Simulation summary

Q: What does r2SCAN+D3(BJ) give for a substitutional As impurity at the S site (As_S) (site 1 of 7) in ordered NbMoS₃.₅Se₀.₅ (#156) (1 in 21)?
A: The cell length a is 3.265 angstrom, the c is 24.70 angstrom, the average distance from the dopant site to its 3 nearest neighbors is 2.597 angstrom and the per-atom volume change ΔV/V_0 is 0.457 %.

Q: What does DFT (r2SCAN) give for Sc₅Co₄Ga (#123)?
A: The magnetization M is 0.15 μB/atom.

Task: estimate the DFT (r2SCAN) result for TiCo2Al5 (I4/mmm).
Answer: cell volume per atom 13.5 Å3/atom

Task: estimate the DFT (PBEsol) result for the (010) surface of Fr2Tl3I5 (C2/m) (7.6 Å film).
Answer: specific surface energy 0.15 J/m2

Task: estimate the DFT (LDA) result for a substitutional Ag impurity at the Pt site (Ag_Pt) (12-fold site) in Sc₂Pt₃CuSi₄ (#115) (1 in 12) (remark: doubtful: it includes the strain energy of another functional's geometry).
Answer: substitution energy E_sub 1.80 eV

Q: What does HISS give for a substitutional P impurity at the Se site (P_Se) in a sheet of TeSe₂ (1 in 24)?
A: The ionization potential (IP) is 6.12 eV.

Q: What does DFT (r2SCAN) give for the (112̄0) surface of CoAs₂O₆ (#162) (7.2 Å film) (remark: not the ground state)?
A: The largest on-site spin moment is 2.641 μ_B.

Task: estimate the DFT (PBEsol) result for CaHf₃N (#166).
Answer: electronic DOS in a window of about ±0.4 eV centered on the Fermi energy 0.763 states/eV per atom

Task: estimate the DFT (r2SCAN) result for the (010) surface of Ru₂CoNiGe₄ (#8) (7.5 Å film).
Answer: WF 4.75 eV

Q: What does SG4 give for the (110) surface of CaAuAgIn (#216) (7.3 Å film) (remark: doubtful)?
A: The electronic DOS in a window of about ±0.2 eV centered on the Fermi energy is 0.383 states/eV per atom.

Q: What does MS-PBEl give for the (111) surface of Mg₆Ga₂N (#225) (9.9 Å film)?
A: The WF is 3.66 eV.

Q: What does hybrid DFT (HSE06) give for a neutral Pd vacancy (V_Pd) (site 1 of 5) in HfPd₁₄Ag (#123) (32-atom cell)?
A: The electronic DOS in a window of about ±0.4 eV centered on the Fermi energy is 0.724 states/eV per atom.

Q: What does DFT (r2SCAN) give for a neutral Cu vacancy (V_Cu) (12-fold site) in Cu₅AlP (#123) (28-atom cell, from the pure elements)?
A: The defect formation energy is 0.75 eV.

Q: What does HSEsol give for In substituting for Ge (next to 3 Ge and 1 Sn) in Sn3Ge2 (Cm) (1 in 12)?
A: The electronic DOS in a window of about ±0.4 eV centered on the Fermi energy is 0.128 states/eV per atom.

Task: estimate the DFT (PBEsol) result for the (110) surface of ordered Ba₀.₅Sr₁.₅Cu (#12) (8.3 Å film).
Answer: specific surface energy 0.57 J/m2

Task: estimate the WC result for a substitutional Ga impurity at the Al site (Ga_Al) in Ag₅Al₂ (#2) (1 in 8).
Answer: electronic DOS in a window of about ±0.4 eV centered on the Fermi energy 0.277 states/eV per atom

Q: What does DFT (r2SCAN) give for CdF₂ (#136)?
A: The cell length a is 5.103 angstrom and the c is 3.516 angstrom.

Q: What does DFT (r2SCAN) give for a substitutional Mo impurity at the Ru site (Mo_Ru) in pyrochlore Lu₂Ru₂O₇ (1 in 8)?
A: The cell length a is 10.07 angstrom, the average distance from the dopant site to its 6 nearest neighbors is 1.967 angstrom and the per-atom volume change ΔV/V_0 is 0.359 %.

Q: What does hybrid DFT (HSE06) give for the (110) surface of MgRuCoGe (#216) (18.8 Å film)?
A: The computed E_g is 0.00 eV.

Q: What does hybrid DFT (HSE06) give for a substitutional Ti impurity at the Zr site (Ti_Zr) in ZrCuGa (#216) (1 in 8)?
A: The electronic DOS in a window of about ±0.4 eV centered on the Fermi energy is 0.185 states/eV per atom.

Task: estimate the MGGAC result for Br substituting for O in CuO (P42/mmc) (1 in 16).
Answer: electronic DOS in a window of about ±0.4 eV centered on the Fermi energy 0.563 states/eV per atom

Q: What does DFT (r2SCAN) give for ScTiNi₅Pd (#123)?
A: The electronic DOS in a window of about ±0.4 eV centered on the Fermi energy is 0.745 states/eV per atom and the formation energy referenced to the P4/mmm phases of ScTiPd₆ and ScTiNi₆ is 44.95 meV/atom.

Task: estimate the hybrid DFT (HSE06) result for ordered Cs₁.₅K₀.₅S (#115).
Answer: computed E_g 2.78 eV

Q: What does DFT (r2SCAN) give for a neutral Co-on-Mg antisite in MgCo6GaC2 (Fm-3m) (40-atom cell)?
A: The average outward breathing displacement of the defect's nearest neighbours is -0.096 angstrom and the max. displacement of host atoms is 0.096 angstrom.